Q: What does HSE06 give for Cl2 F4 Rb2 S1 (space group I4/m, #87)?
A: The volume is 24.8 Å³/atom.

Q: What does PBEsol give for Ta3IrGa5 (space group P-62m)?
A: The volume is 15.6 Å³/atom.

Q: What does r²SCAN give for Hf1 Si1 Ti1 (space group P4/nmm, #129)?
A: The volume is 17.1 Å³/atom.

Q: What does SevenNet-0 (machine-learned potential) give for LiCo2IO6 (space group R3) (remark: doubtful: it relaxed to a cell whose proportions differ from the given one's by over 8%)?
A: The volume is 11.0 Å³/atom.